Computed values

Formula; System; Functional; Remark; Result
A-La₂O₃; aluminum at the lanthanum position neighboring strontium at the lanthanum position, charge -1, atom: Sr with 7 O at 2.40 to 2.83 Å, part of the defect; PBEsol ΔSCF on r2SCAN geometries; such values missed their lab check, which had only other elements; core-level Sr 3d binding-energy shift (relative to Sr on La's site at charge -1) 0.04 eV
m-O₂Zr; nitrogen at the oxygen position neighboring strontium at the zirconium position, charge +3, on the O site with 3 Zr at 2.05 to 2.16 Å, atom: Sr with 9 O at 2.20 to 3.12 Å and 1 N at 2.72 Å, part of the defect; r2SCAN ΔSCF; such values missed their lab check, which had only other elements; "core-level Sr 3d binding-energy shift (relative to Sr on Zr's site at charge -2) 2.89 eV; initial-state part of the Sr 3d shift (relative to Sr on Zr's site at charge -2) 2.88 eV; final-state (screening) part of the Sr 3d shift (relative to Sr on Zr's site at charge -2) 0.01 eV"
monoclinic HfO₂; strontium at the hafnium position neighboring the lithium interstitial, charge -1, atom: Sr with 7 O at 2.28 to 2.51 Å, part of the defect; PBEsol ΔSCF on r2SCAN geometries; such values missed their lab check, which had only other elements; core-level Sr 3d binding-energy shift (relative to Sr on Hf's site at charge -2) 0.30 eV